Simulation summary

Q: What does r2SCAN give for neutral interstitial hydrogen (Hᵢ) in Nb₃Ru (space group #225) (pure-element reservoirs, 32-atom supercell)?
A: The formation energy E_f is 0.11 eV.

Q: What does r²SCAN+rVV10 give for neutral interstitial carbon (Cᵢ) in La₂Pd₅P₂ (space group #123) (pure-element reservoirs, 36-atom supercell) (remark: doubtful: it includes the strain energy of another functional's geometry)?
A: The formation energy E_f is 1.57 eV.

Q: What does r2SCAN give for a neutral zinc vacancy defect (Vac_Zn) in SrMg₅Zn₂ (space group #71) (pure-element reservoirs, 24-atom supercell)?
A: The formation energy E_f is 0.93 eV.

Q: What does LAK give for a neutral Te vacancy (site 6 of 6) in Mg3Cd2HgTe6 (space group Cm) (36-atom cell, from the pure elements) (remark: doubtful: it includes the strain energy of another functional's geometry)?
A: The formation energy E_f is 3.18 eV.

Task: estimate the PBEsol result for neutral interstitial lithium (Liᵢ) in molybdenum(VI) oxide (space group #52) (Mo-rich limit, 32-atom supercell).
Answer: formation energy E_f -2.54 eV

Task: estimate the PBEsol result for neutral antisite ruthenium on the platinum sublattice (Ru_Pt) in La₈RuIrPt₂ (space group #10) (pure-element reservoirs, 24-atom supercell).
Answer: formation energy E_f 1.45 eV

Task: estimate the HSE06 result for neutral interstitial strontium (Srᵢ) in Sr₃PbTe₄ (space group #123) (pure-element reservoirs, 32-atom supercell) (remark: doubtful: it includes the strain energy of another functional's geometry).
Answer: formation energy E_f -0.57 eV

Q: What does HSE06 give for a neutral gallium vacancy defect (Vac_Ga) (7-fold site) in Ni₃Ga₇ (space group #229) (Ga-rich limit, 40-atom supercell) (remark: doubtful: it includes the strain energy of another functional's geometry)?
A: The formation energy E_f is 2.03 eV.